{"compound": "In vacancy near the interface of HfO2 on In-terminated InAs(001)", "system": "6.7 Å into the InAs from interface 2, the lower cation-terminated (001) face of InAs against HfO2, at a site bonded to 4 As", "method": "r2SCAN", "remark": "one site in one model; one charge is only metastable; the defect moves or rebonds away from this site; the same calculation in HSE06 missed its lab check", "E_t − E_v (+3/+2), InAs [eV]": 0.29, "E_t − E_v (+3/+1), InAs [eV]": -0.13, "E_t − E_v (+2/+1), InAs [eV]": -0.54, "E_t − E_v (+1/0), InAs [eV]": 0.55, "E_t − E_v (+1/-3), InAs [eV]": 0.36}